Ca3Hg2 [P4/mbm]; r²SCAN; shear modulus 11.0 GPa; Young's modulus 29.9 GPa; Poisson ratio 0.36; density 5.74 g/cm³; hydrostatic bulk modulus 34.4 GPa; universal anisotropy index 1.6
HfPt4Zn2Ga [#123]; r²SCAN; calculated band gap with spin-orbit coupling 0.00 eV